PET-OMat-S (machine-learned potential) gives chalcopyrite ZnGeAs2 (space group I-42d) (+1.5% uniaxial strain along [001], other dimensions held) an energy difference ΔE with respect to the unstrained lattice of 1.472 meV per atom and a σ (uniaxial, tension positive) of 1.353 GPa. SevenNet-l3i5 (machine-learned potential) predicts that L12 InAg3 (ε_biax = +0.5% in the (110) plane) has an energy difference ΔE with respect to the unstrained lattice of 0.130 meV per atom and a ⟨σ∥⟩ (tension positive) of 0.223 GPa. GFN1-xTB (tight binding) predicts that trigonal ordered Sn0.25Si0.25Ge0.5 (space group P3m1) (ε_biax = +0.8% in the (0001) plane) has an energy difference ΔE with respect to the unstrained lattice of 1.189 meV per atom and a ⟨σ∥⟩ (tension positive) of 0.927 GPa. GGA-PBE predicts that orthorhombic CdPb3SeTe3 (space group Pmmm) (-1.2% strain applied along the [010] axis) (remark: doubtful) has an energy difference ΔE with respect to the unstrained lattice of 1.612 meV per atom. SevenNet-l3i5 (machine-learned potential) predicts that rock-salt ScN (ε_biax = -1% in the (001) plane) has an energy difference ΔE with respect to the unstrained lattice of 3.130 meV per atom and a ⟨σ∥⟩ (tension positive) of -4.491 GPa. PET-OMat-S (machine-learned potential) gives GdFePt (space group Imma) (+1.2% biaxial strain in the (001) plane) an energy difference ΔE with respect to the unstrained lattice of 2.812 meV per atom and a ⟨σ∥⟩ (tension positive) of 2.051 GPa. GGA-PBE gives trigonal ZnGeN2 (space group P3m1) (ε_biax = +2.4% in the (10-10) plane) an energy difference ΔE with respect to the unstrained lattice of 11.55 meV per atom and a ⟨σ∥⟩ (tension positive) of 6.298 GPa. revPBE predicts that tetragonal perovskite TiPbO3 (ε_biax = +2.4% in the (100) plane) has an energy difference ΔE with respect to the unstrained lattice of 4.978 meV per atom and a ⟨σ∥⟩ (tension positive) of 2.208 GPa. Tersoff (force field) gives rhombohedral ordered Ge0.25Si0.75 (space group R3m) (ε_biax = +3% in the (0001) plane) an energy difference ΔE with respect to the unstrained lattice of 22.93 meV per atom and a ⟨σ∥⟩ (tension positive) of 5.684 GPa. PET-OMat-S (machine-learned potential) gives CaCu5-type LaCo5 (space group P6/mmm) (+1.2% biaxial strain in the (11-20) plane) an energy difference ΔE with respect to the unstrained lattice of 0.453 meV per atom and a ⟨σ∥⟩ (tension positive) of 0.490 GPa. GGA-PBE gives YNbO4 (space group P21/c) (-2.4% uniaxial strain along [001]) an energy difference ΔE with respect to the unstrained lattice of 3.608 meV per atom and a σ (uniaxial, tension positive) of -3.407 GPa. r²SCAN gives a freestanding sheet of Bi2SSeTe (strained -1.5% along both in-plane axes) an energy difference ΔE with respect to the unstrained lattice of 3.812 meV per atom and a mean in-plane 2D stress (positive = tensile) of -1.369 N/m. GFN1-xTB (tight binding) gives AgCuCl2 (space group P3m1) (-1.2% biaxial strain in the (0001) plane) an energy difference ΔE with respect to the unstrained lattice of 0.995 meV per atom and a ⟨σ∥⟩ (tension positive) of -0.554 GPa. PET-MAD-S 1.6+D3(BJ) (machine-learned potential) predicts that orthorhombic GaLiAsCl (space group I212121) (ε_biax = +2% in the (010) plane) has an energy difference ΔE with respect to the unstrained lattice of 2.635 meV per atom and a ⟨σ∥⟩ (tension positive) of 0.918 GPa. GGA-PBEsol gives orthorhombic ordered AlP0.25As0.5Sb0.25 (space group Pmm2) (+0.5% strain applied along the [001] axis) an energy difference ΔE with respect to the unstrained lattice of 0.117 meV per atom and a σ (uniaxial, tension positive) of 0.337 GPa. MACE-MPA-0 (machine-learned potential) gives tetragonal NiCoVSi6 (space group I4mm) (ε_biax = +3% in the (001) plane) an energy difference ΔE with respect to the unstrained lattice of 11.39 meV per atom and a ⟨σ∥⟩ (tension positive) of 4.556 GPa. PET-OMAD-S (machine-learned potential) gives orthorhombic GeTiCSn (space group Pmm2) (ε_biax = +1% in the (001) plane, all other strains zero) an energy difference ΔE with respect to the unstrained lattice of 1.997 meV per atom and a ⟨σ∥⟩ (tension positive) of 1.625 GPa. MACE-MPA-0 (machine-learned potential) gives t-ZrO2 (ε_biax = -3.6% in the (110) plane) an energy difference ΔE with respect to the unstrained lattice of 41.68 meV per atom and a ⟨σ∥⟩ (tension positive) of -17.11 GPa. PET-OMat-S (machine-learned potential) gives rhombohedral Ga3PbCo3Mn (space group R3) (ε_biax = +2% in the (0001) plane, all other strains zero) (remark: doubtful: it relaxed to a cell whose proportions differ from the given one's by over 8%) an energy difference ΔE with respect to the unstrained lattice of 6.647 meV per atom and a ⟨σ∥⟩ (tension positive) of 3.403 GPa. DFT-LDA predicts that marcasite-type FeP2 (space group Pnnm) (+4.5% biaxial strain in the (001) plane) has an energy difference ΔE with respect to the unstrained lattice of 76.25 meV per atom and a ⟨σ∥⟩ (tension positive) of 20.58 GPa. GGA-PBEsol predicts that Sc2ZnO4 spinel (ε_biax = +2% in the (001) plane) has an energy difference ΔE with respect to the unstrained lattice of 6.817 meV per atom and a ⟨σ∥⟩ (tension positive) of 4.589 GPa. GGA-PBEsol predicts that tetragonal chalcocite (Cu2S) (-1% strain applied along the [110] axis) has an energy difference ΔE with respect to the unstrained lattice of 0.352 meV per atom and a σ (uniaxial, tension positive) of -0.789 GPa. PET-OMat-S (machine-learned potential) gives CeZrNi4 (space group F-43m) (-3% biaxial strain in the (001) plane) an energy difference ΔE with respect to the unstrained lattice of 13.91 meV per atom and a ⟨σ∥⟩ (tension positive) of -5.342 GPa. GGA-PBEsol predicts that monoclinic ordered Cd0.5Zn0.5Se0.75Te0.25 (space group Cm) (ε_biax = -4.5% in the (001) plane, all other strains zero) has an energy difference ΔE with respect to the unstrained lattice of 43.99 meV per atom and a ⟨σ∥⟩ (tension positive) of -6.355 GPa.